Calculated properties

We ran LAK on r2SCAN geometries on a Zn atom (bonded to 4 O; 3.52 Å from the defect) at interstitial H (charge +1; as a hydroxyl; nearest metals Zn at 2.4 Å, Zn at 2.5 Å, Zn at 2.5 Å, Zn at 2.6 Å and In at 2.7 Å) in amorphous In-Zn-O with In:Zn = 1:5 (remark: such values missed their lab check; a learned potential made the glass) and found that its quadrupole coupling C_Q of ⁶⁷Zn is 26.0 MHz.

We ran HSE06 on r2SCAN geometries on a Zn atom (bonded to 4 O and 1 H; to 4 O without the defect; 1.80 Å from the defect) at an O vacancy holding one H (charge +1; as H on metal; the missing O was bonded to 2 In and 1 Zn; nearest metals Zn at 1.8 Å, In at 2.1 Å, In at 2.6 Å, In at 3.7 Å and Zn at 3.8 Å) in amorphous In-Zn-O with In:Zn = 2:1 (remark: such values missed their lab check; a learned potential made the glass; includes a lasting rearrangement of the glass) and found that its quadrupole coupling C_Q of ⁶⁷Zn is 19.8 MHz.

When a Zn atom (bonded to 4 O; 3.97 Å from the defect) at an O vacancy with one H 3.7 Å away (charge -1; as H on metal; the missing O was bonded to 2 In and 2 Zn; the metals nearest to the vacant site are Zn at 1.8 Å, In at 2.0 Å, Zn at 2.3 Å, In at 2.7 Å and In at 3.4 Å) in amorphous InGaZnO_x (In/Ga/Zn molar ratio 5/1/6) is calculated with LAK on r2SCAN geometries (remark: such values missed their lab check; a learned potential made the glass; it may ionize in a larger cell; metals trap two of the electrons, and in HSE06 such forms are almost never as stable as charge +1), the quadrupole coupling C_Q of ⁶⁷Zn is -22.9 MHz.

We ran r2SCAN on a Zn atom (neighbours O at 1.82, 1.86 and 2.00 Å; nearest metal Zn at 2.81 Å; 2.62 Å from the defect) at an O vacancy (charge +2; the missing O was bonded to 1 In and 3 Zn; nearest metals In at 1.9 Å, Zn at 2.2 Å, Zn at 2.6 Å, Zn at 3.0 Å and Zn at 3.3 Å) in amorphous In-Zn-O with In:Zn = 1:1 (remark: such values missed their lab check; a learned potential made the glass; includes a lasting rearrangement of the glass) and found that its quadrupole coupling C_Q of ⁶⁷Zn is 53.5 MHz and its field-gradient asymmetry η is 0.65.

When a Zn atom (bonded to 4 O at 1.90 to 2.06 Å) in amorphous Ga-Zn-O with Ga:Zn = 1:2 (no defects, quench #6) is calculated with LAK on r2SCAN geometries (remark: such values missed their lab check; a learned potential made the glass), the quadrupole coupling C_Q of ⁶⁷Zn is 20.1 MHz.

When a Zn atom (neighbours O at 1.86, 1.87 and 1.94 Å; nearest metal Zn at 3.03 Å; 2.13 Å from the defect) at an O vacancy (charge +2; the missing O was bonded to 1 In and 3 Zn; nearest metals Zn at 2.1 Å, Zn at 2.1 Å, In at 2.5 Å, Zn at 2.8 Å and In at 3.3 Å) in amorphous In-Zn-O with In:Zn = 1:3 is calculated with r2SCAN (remark: such values missed their lab check; a learned potential made the glass), the quadrupole coupling C_Q of ⁶⁷Zn is 52.8 MHz and the field-gradient asymmetry η is 0.43.

When a Zn atom (bonded to 4 O at 1.90 to 2.05 Å) in amorphous InGaZnO_x (In/Ga/Zn molar ratio 2/1/3) (no defects, quench #6) is calculated with LAK on r2SCAN geometries (remark: such values missed their lab check; a learned potential made the glass), the quadrupole coupling C_Q of ⁶⁷Zn is -20.8 MHz.

When a Zn atom (bonded to 4 O; 2.48 Å from the defect) at interstitial H (charge +1; as a hydroxyl; nearest metals Ga at 2.4 Å, Zn at 2.4 Å, Zn at 2.5 Å, Ga at 2.6 Å and Zn at 2.7 Å) in amorphous Ga-Zn-O with Ga:Zn = 1:5 is calculated with LAK on r2SCAN geometries (remark: such values missed their lab check; a learned potential made the glass), the quadrupole coupling C_Q of ⁶⁷Zn is -20.2 MHz.